* Zr$_6$PS$_9$Te$_2$, sheet, far pair: PBEsol (remark: doubtful) ionization energy 5.65 eV
* V2Pt3S3Se7 (Cm), sheet, 2 layers: rVV10 (remark: doubtful) ionization energy 5.19 eV